α-quartz SiO2 (space group P3221), S on O's site next to interstitial Cu, charge 0, spin 1/2, about C1 symmetry, nucleus: O with 2 Si at 1.62 to 1.63 Å, 4.48 Å from the atom with the most spin by PBEsol on HSE06 geometries (remark: this charge is never the stable one) → isotropic ¹⁷O HFCC -6.86 MHz, ¹⁷O dipolar hyperfine coupling T (A∥ = a_iso + 2T) -2.42 MHz, eQV_zz/h at the ¹⁷O nucleus -4.69 MHz, N↑ − N↓ in the atom's Voronoi cell 0.017 electrons
wurtzite GaN with Gd on 33.3% of the cation sites, (0001) film at -2% biaxial strain, one quasi-random Ga32Gd16N48 cell, lowest unconstrained path found for polarization reversal in 48 formula units by LDA (remark: not checked against measurements) → polarisation switching barrier 53.5 meV per formula unit
rearranged form of bare β-Si3N4(0001), after adsorbing 4.0 H per nm², reaction H(g) → H(surface), 1.50 nm² cell by RPBE//r2SCAN+rVV10 (remark: not checked against measurements; its edge-sharing tetrahedra may be unusually reactive) → integral reaction energy at this coverage, averaged from zero coverage -3.52 eV
reaction SiH3CH3* → SiH2CH3* + H* on Ni/Si-terminated NiSi(111) precovered with 1.9 (EtCp) per nm², cell cross-section 1.54 nm^2 by r2SCAN+rVV10//rev-vdW-DF2 (remark: the same calculation in rev-vdW-DF2 missed its lab check on clean surfaces' barriers; no saddle was found on the path; it binds differently on the clean surface; the clean surface's cell may differ in width) → difference in the proposed energy profile's maximum, precovered minus clean surface, with the gas phase as energy zero -0.11 eV
an adatom of Ge on free-standing monolayer 2H-MoTe2 by r2SCAN+rVV10 + spin-orbit coupling (remark: such values missed their lab check) → (2+/1+) thermodynamic transition level above the valence band edge -0.06 eV, (2+/1+) thermodynamic transition level below the conduction band edge 1.10 eV, absolute (+2/+1) transition level (vacuum level = 0) -5.01 eV, (1+/0) thermodynamic transition level above the valence band edge 0.30 eV, (1+/0) thermodynamic transition level below the conduction band edge 0.74 eV, absolute (+1/0) transition level (vacuum level = 0) -4.64 eV
clean Ru(0001), band of the symmetric N-H stretch of NH2 bonded to two Ru (2 modes per cell) at the reacting site after the step N2H4 → NH2* + NH2* (N2H4 dissociates at its N-N bond), supercell cross-section 1.0 nm² by r2SCAN+rVV10 (remark: such values missed their lab check in r2SCAN+rVV10; the product may have lower forms) → intensity-weighted ⟨ν̃_harm⟩ 3405 cm⁻¹, anharmonic vibrational frequency in the Morse approximation 3235 cm⁻¹, harmonic vibrational frequency upon H-to-D isotopic substitution 2459 cm⁻¹
adlayer of EtCp on Al-terminated Ni2Al3(10-11), cell cross-section 1.93 nm^2 by RPBE//rev-vdW-DF2 (remark: not checked against measurements; a forced packing, past saturation) → E_form per adsorbate (mean, 4.7 nm⁻², reference states CH4(g), H2(g)) 8.82 eV
twofold-coordinated O with a dangling bond (bonded to two Al) near the a-Al2O3/monolayer-MoS2 interface, at a depth of 1.3 Å in amorphous Al2O3 from interface 1 by HSE06+D3(BJ) (remark: one site in one model; shallow levels aren't counted; the defect moves or rebonds away from this site; includes a wider rearrangement of the stack; its depth differs with its charge) → stable charge state with the Fermi level at the VBM of monolayer MoS2 1 e, stable charge state with the Fermi level at the conduction band minimum of monolayer MoS2 -1 e
outward diffusion of B at the stepped Rh(211) surface, 1.4 B atoms/nm², from its most stable site 2.15 to 4.3 Å deep to that up to 2.15 Å deep by RPBE on rescaled rev-vdW-DF2 geometries (remark: not checked against measurements) → effective barrier for the overall process, ZPE not included 1.79 eV
reaction Al(CH3CH(CH2)CH3)(dmap)* → Al(dmap)* + CH3CH(CH2)CH3* on Al-terminated NiAl(100), dmap: 1-dimethylamino-2-propoxide by harmonic transition-state theory on rev-vdW-DF2 (remark: this method missed its lab check on barriers; the saddle has no imaginary mode on a rigid slab) → lg(k_fwd/s⁻¹) at 200 °C 6.6, lg(k_fwd/s⁻¹) at 300 °C 7.6, lg(k_fwd/s⁻¹) at 400 °C 8.3, common logarithm of the rate constant of the back reaction in s⁻¹ per site, at 300 °C and unit coverages 4.6
a shorted capacitor of wurtzite Al0.67Sc0.33N (0001) between Mo(110) electrodes, 8 cation planes thick, ordered alloy with zigzag chains of the rarer cation, bcc Mo strained to fit the film, abrupt single-domain model, with 1/3 H added for each outermost cation at its top interface, polarized away from the top interface by RPBE on r2SCAN+rVV10 geometries (remark: not checked against measurements) → change in electron barrier height at the top interface relative to the stoichiometric interface 0.04 eV
bare Ge(100), with buckled dimers (p(2×2)), O atom (in CH3O; bonded to C, and to Ge of the surface) of the adsorbed product of the step MeOH → OMe* + H* (MeOH dissociates at a bond to H), coverage 0.78 per nm² by HSE06 ΔSCF on r2SCAN+rVV10 geometries (remark: the product may have lower forms) → O 1s core ionization energy (relative to the vacuum level of the surface with no adsorbate, calibrated using one experimental peak) 535.72 eV
threefold As with two Ga and one As neighbour, carrying a dangling bond, near the interface of Al2O3 on As-terminated GaAs(001), 1.6 Å into the GaAs from interface 2, the lower As-terminated (001) face of GaAs against Al2O3, total charge 0, reaction: As-H → H in one of that atom's back bonds by HISS (remark: one path at one site in one model; the bonds that change differ from those named; not checked against measurements) → reverse barrier 1.39 eV
clean Cu(111), surface Cu atom (bonded to H and 9 Cu, and to Si of the adsorbate; 0.1 Å above the adsorbate-free surface's top heavy atom; one of 2 alike) beside intact adsorbed (di-sec-butylamino)silane, surface coverage 1.14 nm⁻² by RPBE ΔSCF on r2SCAN+rVV10 geometries (remark: its lab check passed, but had no case like this) → E_B(Cu 2p3/2) (E_F = 0, calibrated to one experimental line) 933.32 eV, Cu 2p3/2 binding energy shift relative to the substrate peak 0.51 eV
S substituting for Cu at the coincidence interface of Al-terminated θ-CuAl2(001) with Ti(0001), interfacial solute density of one atom per 1.08 nm², 3:15 surface cells in coincidence at 15°, titanium layer strained by 0.1% and -3.6% by PBEsol (remark: not checked against measurements; an idealized interface, with no sites tried inside the Ti; the partner has distorted; the interface was relaxed in a higher electronic state; the solute relaxes over 1 Å off that site) → segregation energy from its most stable form, off the lattice sites beside an empty Cu site, in bulk CuAl2 (negative if bound) (most stable site) -2.48 eV
hydroxylated α-Al2O3(0001), with 5.1 terminal OH and 5.1 bridging OH per nm², N atom (bonded to 2 C, and to Al of the surface) of intact adsorbed pyridine, coverage 0.73 per nm² by r2SCAN ΔSCF on r2SCAN+rVV10 geometries (remark: not checked against measurements; a bond of the surface opens) → N 1s CLS relative to N bonded to 2 C in gas-phase pyridine 1.66 eV, initial-state part of the N 1s shift (relative to N bonded to 2 C in gaseous pyridine) 2.77 eV, final-state (screening) part of the N 1s shift (relative to N bonded to 2 C in gaseous pyridine) -1.11 eV
SnF4 (001), ligand transfer F* + AlCl2(CH3) → Cl* + AlFCl(CH3), which hands Cl to a top Sn atom (originally bonded to 6 F), 1.65 nm^2 surface supercell by ωB97M-V//r2SCAN+rVV10 (remark: not checked against measurements) → reactant adsorption energy before reaction (negative means binding) -1.25 eV, overall reaction energy, separated reactants to separated products -0.60 eV, E(adsorbed products) − E(separated reactants) -1.69 eV, desorption energy (E_des) of the gas-phase product 1.09 eV
ScF3(100) at its fivefold site, reaction Sc(OiPr)3* → Sc vacancy + Sc(OiPr)3(g) at a top Sc atom (originally bonded to 5 F), 1.62 nm² cell by ωB97M-V//r2SCAN+rVV10 (remark: not checked against measurements; a state may be metastable; includes a rearrangement of the surface; the vacancy's form may be peculiar to r2SCAN+rVV10) → energy cost of releasing the etch product from the surface into the gas phase 5.65 eV
hafnia (space group No. 29), point defect Mg_Hf, charge -1, spin 1/2, about C1 symmetry, nucleus: O with 3 Hf at 2.02 to 2.21 Å, 2.6 Å from the atom with the most spin by HSE06 (remark: this charge is never the stable one; the electron may be partly the host's own) → p-orbital spin population in the atom's PAW sphere 0.059 electrons
gas-phase ion-pair formation e⁻ + SeMe(tBu) → SeMe⁻ + tBu⁺ + e⁻ by PBE0-D3(BJ)//ωB97X-D3(BJ) (remark: not checked against measurements) → thermochemical onset at 0 K 7.46 eV
an O vacancy near the interface of Al2O3 on Si(001), 6.7 Å into the amorphous Al2O3 from interface 2, the lower (001) face of Si against Al2O3, at a site bonded to 3 Al by HISS (remark: one site in one model; the same calculation in HSE06 missed its lab check) → thermodynamic transition level ε(+1/0) relative to the Si valence band maximum 1.19 eV
amorphous indium-gallium oxide (2:1 In:Ga), Ga atom (neighbours O at 1.83, 1.91 and 1.92 Å; H at 1.53 Å; nearest metal Ga at 3.16 Å; 1.53 Å from the defect) at an O vacancy with one H 4.1 Å away (charge -1; as H on metal; the missing O was bonded to 1 In and 2 Ga; the metals nearest to the vacant site are In at 1.6 Å, In at 1.6 Å, In at 2.9 Å, In at 3.2 Å and Ga at 3.5 Å) by HSE06 ΔSCF on r2SCAN geometries (remark: not checked against measurements; a learned potential made the glass; metals trap two of the electrons, and in HSE06 such forms are almost never as stable as charge +1; without the cell's charged background, about 0.2 eV higher per unit of positive charge) → Ga 2p core-level shift (CLS) from the mean Ga binding energy in the pristine film -0.39 eV
a free-standing (011) film of 8 cation layers cut from monoclinic (P21/c) Hf0.5Zr0.5O2, Hf and Zr in alternate planes, with 3 HCl taken up on each face per 38 Å² cell by r2SCAN+rVV10 (remark: not checked against measurements; some molecules are loosely bound and turn easily; sensitive to the arrangement of H) → average bond distance in metal layer 7 counting from the face with the higher vacuum energy 2.147 angstrom, average bond distance in metal layer 8 counting from the face with the higher vacuum energy 2.231 angstrom
gaseous Mn(CF3)(CO)5, name: pentacarbonyl(trifluoromethyl)manganese by ωB97M-V//ωB97X-D3(BJ) → energy of the optimised cation relative to the vertically ionised molecule -0.52 eV
a-GeS2, reaction S-S + CH3OH → S-OCH3 + H-S of one molecule with one S-S bond, at one 2.06 Å bond picked for a low product, with the attacked S bonded to 1 S and 1 Ge, and the leaving S to 1 S and 1 Ge at an angle of 95° to the bond by rev-vdW-DF2 on r2SCAN+rVV10 geometries (remark: the same calculation in r2SCAN+rVV10 missed its lab check on reaction energies; a learned potential made the glass) → energy of the product minus that of the free molecule plus the empty glass 0.50 eV
C2H2* dissociation to 2 CH* on CoAl(110) (mixed Al/Co termination) with an AlCl coverage of 4.4 nm⁻², cell cross-section 0.91 nm^2 by harmonic transition-state theory on r2SCAN+rVV10//rev-vdW-DF2 (remark: the same calculation in rev-vdW-DF2 missed its lab check on clean surfaces' barriers; the barrier may be too high, as the path starts above the reactants' lowest state; the slab's lower magnetic state isn't used) → lg(k_fwd/s⁻¹) at 200 °C -6.0, lg(k_fwd/s⁻¹) at 300 °C -2.7, lg(k_fwd/s⁻¹) at 400 °C -0.3, common logarithm of the rate constant of the back reaction in s⁻¹ per site, at 300 °C and unit coverages 0.4
Si-Si scission by OH⁻(aq) (Si model cluster: SiF3-SiH2OH), 3 additional explicit H₂O, etchant at 1 mol L⁻¹, associative reaction path by B3LYP-D4/C-PCM (remark: this method missed its lab check) → Gibbs free energy rise ΔG (25 °C, between the two barrier-defining points of ωB97M-V) 108.1 kJ mol⁻¹
Mg and Sn co-doped wurtzite AlN (25% and 25% of cation sites, respectively), zero pressure, single Al24Mg12Sn12N48 SQS realization, lowest switching path found with all atoms free to move independently, 48 f.u. by HSE06 on r2SCAN+rVV10 geometries → theoretical electronic band gap (at the transition state) 1.58 eV
1T-HfS2 (space group P-3m1), Bi on S's site by r2SCAN+rVV10 → nearest-neighbour Bi–Hf distance, charge state +1 3.15 angstrom, off-center displacement of Bi (charge state +1) 0.64 angstrom, nearest-neighbour Bi–Hf distance, charge state 0 2.99 angstrom, off-center displacement of Bi (charge state 0) 0.54 angstrom, nearest-neighbour Bi–Hf distance, charge state -1 2.87 angstrom, off-center displacement of Bi (charge state -1) 0.50 angstrom
intermediate in the aqueous oxidation of the Si-Si bond of Si(SiH3)2F-SiH3 (a cluster model of silicon) by H2O2 with NH3, 3 further explicit waters, etchant at 1 mol/L, its parts already together, multistep oxidation; at this point: adduct by ωB97M-V/SMD//B3LYP-D4 → Si(central)–Si(leaving) Wiberg index 0.94, IAO atomic charge at the Si centre 0.60 e, intrinsic atomic orbital (IAO) charge of the departing silicon 0.36 e, WBI of the newly formed Si–O bond 0.42
wurtzite ZnO(10-10) hydroxylated to 3.0 terminal and 3.0 bridging OH plus 3.0 adsorbed H2O per nm², C atom (in C3H9Si; bonded to 3 H and Si; one of 3 alike) of reacted SiMe3Cl (split into C3H10OSi (with OH from the slab, with no bond to the surface) and Cl (on Zn)), surface coverage 0.75 nm⁻² by r2SCAN+rVV10 (remark: other products may be lower) → d_C-H 1.09 angstrom, d_C-Si 1.86 angstrom, Δz above the uppermost heavy atom of the adsorbate-free surface 2.2 angstrom
In–O bond cleavage in InCl2(H2O)-OIn(OH)2(H2O) (a cluster model of In2O3) by HF together with H3O⁺ in aqueous solution, 1 M pre-complexed etchant, +3 explicit H2O, new metal-ligand bond forms first by LC-ωPBE-D3(BJ)/SMD//B3LYP-D4 (remark: this method missed its lab check; includes the metal's uptake of water; the metal may hold too few waters; forms with a further bridge, which can be much lower, were left out) → ΔG_TS1 relative to the sum of the isolated reactants (In–F bond making, T = 25 °C) -88.2 kJ mol⁻¹, ΔG(INT) relative to isolated reactants (bond unbroken, new metal-bound group other than H₂O, T = 25 °C) -116.3 kJ mol⁻¹, ΔG of TS2 vs. separated reactants (In–O cleavage, 25 °C) -74.1 kJ mol⁻¹, Gibbs energy ΔG of the post-reactive complex relative to the reactants at infinite separation (25 °C) -91.7 kJ mol⁻¹